First-principles data

r2SCAN0 gives ordered Cd0.2Hg0.8Te (space group Imm2) a calculated minimum direct energy gap of 0.894 eV. In the lab, Cd0.2Hg0.8Te (alloy, F-43m) shows a band gap of 0.16 eV (298 K, optical absorption).
HSE06 predicts that BaNiRhP2 (space group I-4m2) has a frequency of the lowest Γ-point optical mode (negative values denote imaginary frequencies) of 81.82 cm-1.
PBEsol predicts that Hf5NbPd2 (space group I4/mmm) has a V/N of 19 A^3/atom.
LDA predicts that HfNbC2 (space group P-6m2) has a N(E) within ~0.2 eV of E_F of 0.271 states/eV per atom and a mean Fermi velocity ⟨v_F⟩ of 6.030 10⁵ m/s.